{"compound": "Sc2FeAg", "space_group": "No. 123", "system": "neutral silver interstitial, 32-site supercell, all Δμ = 0 relative to the elemental phases", "method": "DFT (r2SCAN)", "formation energy [eV]": 2.65}
{"compound": "Mg4SeTe3(11-20)", "space_group": "No. 160", "system": "8.9 Å thin film", "method": "DFT (r2SCAN)", "electron affinity [eV]": 3.03}
{"compound": "monoclinic CaGe2O5", "system": "potassium replacing calcium, 1 of 4 replaced", "method": "DFT (r2SCAN)", "net spin moment of the cell [μB]": 1, "largest spin moment on one atom [μB]": 0.704}
{"compound": "Hf2ZrIrN", "space_group": "Cmcm", "method": "AM05", "density of states within about 0.4 eV of the Fermi level [states/eV per atom]": 0.536}
{"compound": "Ti2SiAs3", "space_group": "No. 115", "system": "neutral arsenic vacancy (8-fold site), 48-site supercell, all Δμ = 0 relative to the elemental phases", "method": "MACE-MPA-0 (machine-learned potential)", "formation energy [eV]": 1.91}
{"compound": "Ni3InSnSe2", "space_group": "R-3m", "system": "neutral Sn vacancy, 28-atom cell", "method": "r2SCAN-L", "density of states within about 0.4 eV of the Fermi level [states/eV per atom]": 0.544}
{"compound": "pyrolusite (MnO2)", "system": "iron replacing manganese, 1 of 8 replaced", "method": "hybrid DFT (HSE06)", "net spin moment of the cell [μB]": 1, "largest spin moment on one atom [μB]": 2.547}
{"compound": "InAl2P3", "space_group": "No. 146", "system": "neutral phosphorus vacancy (site 1 of 4), 48-site supercell, all Δμ = 0 relative to the elemental phases", "method": "DFT-LDA", "remark": "doubtful: it includes the strain energy of another functional's geometry", "formation energy [eV]": 4.88}
{"compound": "In8Se7S", "space_group": "P3m1", "method": "HISS", "computed widest gap near the Fermi level [eV]": 1.506, "computed gap between filled and empty levels [eV]": 1.506}
{"compound": "CeRu2P2", "space_group": "No. 139", "system": "selenium replacing phosphorus, 1 of 10 replaced", "method": "BEEF-vdW", "substitution energy [eV]": 1.41}
{"compound": "RbNbOBr4", "space_group": "No. 5", "method": "r2SCAN+rVV10", "computed widest gap near the Fermi level [eV]": 2.179, "computed gap between filled and empty levels [eV]": 2.179}
{"compound": "Ti3TaC3", "space_group": "No. 63", "method": "HSEsol", "density of states within about 0.4 eV of the Fermi level [states/eV per atom]": 0.273}
{"compound": "Sc3SeS2", "space_group": "No. 71", "method": "DFT (PBEsol)", "formation energy [eV/atom]": -1.90}
{"compound": "MgY2Zn3Cd", "space_group": "No. 8", "method": "DFT (PBEsol)", "computed band gap [eV]": 0.00}
{"compound": "Pb3SeTe2(010)", "space_group": "No. 15", "system": "13.4 Å thin film", "method": "mBEEF", "ionization energy [eV]": 5.01}
{"compound": "Zr4CN3", "space_group": "No. 2", "system": "neutral carbon on the nitrogen site (site 3 of 3), supercell of 32 atoms", "method": "r2SCAN+D3(BJ)-ATM", "density of states within about 0.4 eV of the Fermi level [states/eV per atom]": 0.268}
{"compound": "Ti2MoAl5", "space_group": "No. 123", "system": "hafnium replacing titanium (site 2 of 2), 1 of 8 replaced", "method": "GAM", "density of states within about 0.4 eV of the Fermi level [states/eV per atom]": 0.736}
{"compound": "rock-salt YSb", "space_group": "No. 225", "method": "DFT (PBEsol)", "shear modulus (Hill average) [GPa]": 38.57, "Young's modulus (Hill average) [GPa]": 96.77, "elastic constant C11 [GPa]": 163.4, "elastic constant C12 [GPa]": 16.81, "elastic constant C44 [GPa]": 24.34, "Poisson's ratio (Hill average)": 0.254}
{"compound": "Mo2AlC", "space_group": "R3m", "system": "(11-20) surface, 9.0 Å film", "method": "hybrid DFT (HSE06)", "computed band gap [eV]": 0.00}
{"compound": "Ta7NbC4", "space_group": "No. 156", "system": "neutral tantalum vacancy (site 2 of 7), 48-site supercell, all Δμ = 0 relative to the elemental phases", "method": "hybrid DFT (HSE06)", "remark": "doubtful: it includes the strain energy of another functional's geometry", "formation energy [eV]": 5.87}
{"compound": "ZnV2O4", "space_group": "I41/amd", "system": "Cr substituting for V, 1 in 8", "method": "DFT (r2SCAN)", "density of states within about 0.4 eV of the Fermi level [states/eV per atom]": 0.194, "spin polarisation near the Fermi level [%]": -9.99, "net spin moment of the cell [μB]": 1, "largest spin moment on one atom [μB]": 2.538}
{"compound": "FeCo2PdN", "space_group": "No. 10", "system": "sulfur replacing nitrogen, 1 of 6 replaced", "method": "DFT (r2SCAN)", "density of states within about 0.4 eV of the Fermi level [states/eV per atom]": 0.574, "spin polarisation near the Fermi level [%]": -72.45, "net spin moment of the cell [μB]": 38.56, "largest spin moment on one atom [μB]": 2.950}
{"compound": "AsP", "space_group": "No. 11", "system": "silicon replacing arsenic, 1 of 16 replaced", "method": "r2SCAN+D3(BJ)", "remark": "doubtful: it includes the strain energy of another functional's geometry", "substitution energy [eV]": 0.42}
{"compound": "Sr4Ta2PN5", "space_group": "No. 15", "system": "far configuration", "method": "hybrid DFT (HSE06)", "computed widest gap near the Fermi level [eV]": 2.858, "computed gap between filled and empty levels [eV]": 2.858, "interaction energy of the pair (negative for attraction) [eV]": -0.476}
{"compound": "ZrNiGe(001)", "space_group": "No. 62", "system": "7.3 Å thin film", "method": "DFT-LDA", "remark": "doubtful: it includes the strain energy of another functional's geometry", "surface energy [J/m2]": 2.62}
{"compound": "Pt3Pd3S11Cl", "space_group": "No. 12", "system": "middle dopant–dopant configuration", "method": "r2SCAN+D3(BJ)", "computed widest gap near the Fermi level [eV]": 0.462, "computed gap between filled and empty levels [eV]": 0.000}
{"compound": "AgInSnTe4", "space_group": "No. 82", "system": "arsenic replacing tellurium, 1 of 20 replaced", "method": "hybrid DFT (HSE06)", "computed widest gap near the Fermi level [eV]": 1.159, "computed gap between filled and empty levels [eV]": 0.000}
{"compound": "YScN2(110)", "space_group": "No. 141", "system": "9.9 Å thin film", "method": "DFT (PBEsol)", "surface energy [J/m2]": 2.27}
{"compound": "CdO", "space_group": "No. 225", "system": "lead replacing cadmium, 1 of 16 replaced", "method": "PET-MAD-S 1.6 (machine-learned potential)", "substitution energy [eV]": 0.71}
{"compound": "Ba2Ca2Sn2As3P", "space_group": "No. 8", "method": "DFT (r2SCAN)", "volume [Å³/atom]": 30.1}
{"compound": "BaUSi2O8", "space_group": "No. 63", "system": "antimony replacing silicon, 1 of 4 replaced", "method": "DFT (PBEsol)", "computed widest gap near the Fermi level [eV]": 0.704, "computed gap between filled and empty levels [eV]": 0.375}
{"compound": "FeAu4", "space_group": "No. 139", "method": "DFT (r2SCAN)", "volume [Å³/atom]": 16.6}